Formula	Case	Functional	Remark	Result
monoclinic HfO2(-111) with hydroxyl coverages of 2.3 OH/nm² (terminal) and 2.3 OH/nm² (bridging)	reaction O-H* + TaCl5 → O-TaCl4* + HCl (first ligand exchange), surface supercell of 1.31 nm²	ωB97M-V//r2SCAN+rVV10	r2SCAN+rVV10 missed its lab check on barriers; other bonds change too; the saddle may be that of another motion	transition-state energy relative to the adsorbed state 1.18 eV; ΔE‡ measured from the infinitely separated reactants -2.07 eV; reverse reaction barrier measured from an intermediate 0.20 eV; energetic span δE, max(Ej − Ei) with state j after state i, desorption included 1.81 eV
Si(100)-(2×1), with one H on each dimer atom	reaction Mo(CO)6 → Mo(CO)5* + CO, 1.18 nm² cell	HSE06-D3(BJ)//r2SCAN+rVV10	r2SCAN+rVV10 missed its lab check on barriers	ΔE‡ (from the adsorbed state) 1.39 eV; transition-state level, with the zero of energy at the separated reactants 0.84 eV
α-cristobalite SiO2(101) with 4.9 single silanols per nm²	reaction O-SiH(NMe2)2* + H → O-Si(NMe2)2* + H2 (hydrogen abstraction by a radical; following O-H* + SiH(NMe2)3 → O-SiH(NMe2)2* + HNMe2; the grafted Si is bonded to one O of the surface), 1.63 nm² cell	r2SCAN+rVV10	not checked against measurements	transition-state energy relative to the adsorbed state 0.01 eV; ΔE‡ measured from the infinitely separated reactants -0.04 eV; Ea,rev (from adsorbed products) 0.55 eV; energetic span δE, max(Ej − Ei) with state j after state i, desorption included 0.04 eV
bare α-Al2O3(0001) slab	etch step Br2(g) → Br (on 1 Al) + Br (on 1 O) (Br2 breaking its Br-Br bond), in-plane cell area of 1.37 nm²	rev-vdW-DF2//r2SCAN+rVV10	not checked against measurements	intrinsic activation barrier (referenced to the adsorbed reactants) 0.40 eV; transition-state energy minus the sum of the isolated reactant energies -0.37 eV; reverse barrier (from the adsorbed state) 0.41 eV
alpha-AlF3 (01-12), 5-fold coordinated site	ligand transfer F* + SiHCl(CH3)2 → Cl* + SiHF(CH3)2, which hands Cl to a top Al atom (originally bonded to 5 F), cell area 1.92 nm²	HSE06-D3(BJ)//r2SCAN+rVV10	r2SCAN+rVV10 missed its lab check on barriers	ΔE‡ relative to the adsorbed state 0.64 eV; relative energy of the transition state, with the separated reactants as zero -0.41 eV; reverse activation barrier relative to the adsorbed products 0.44 eV
otherwise H-covered 4H-SiC(11-20)	reaction H(g) + Cl* → HCl(g) (abstraction by a radical) at a surface Si atom, a neighbouring C bears H, 1.07 nm² cell	r2SCAN+rVV10	this method missed its lab check on barriers	transition-state energy relative to the adsorbed state 0.47 eV; ΔE‡ measured from the infinitely separated reactants 0.40 eV; Ea,rev (from adsorbed products) 0.30 eV; energetic span δE, max(Ej − Ei) with state j after state i, desorption included 0.47 eV
bixbyite-structure In2O3(111) fluorinated to 3.4 F per nm²	ligand transfer F* + HI → I* + HF, which hands I to a top In atom (originally bonded to 3 O and 3 F), cell area 1.78 nm²	RPBE//r2SCAN+rVV10	r2SCAN+rVV10 missed its lab check on barriers	ΔE‡ relative to the adsorbed state 0.68 eV; relative energy of the transition state, with the separated reactants as zero 0.83 eV; reverse activation barrier relative to the adsorbed products 1.67 eV; highest overall barrier between any state and a later state, with the desorption step counted 0.83 eV
otherwise unpassivated Si(001)-(2×1) with Ge in the topmost layer	reaction PH* → P* + H* (decomposition of an adsorbed fragment; the group's H moves to a surface Ge atom that is two bonds from its site) bridging the two atoms of one dimer (Ge and Ge), surface supercell of 2.36 nm²	r2SCAN+rVV10	this method missed its lab check on barriers	activation energy Ea 1.40 eV; reverse reaction barrier 1.01 eV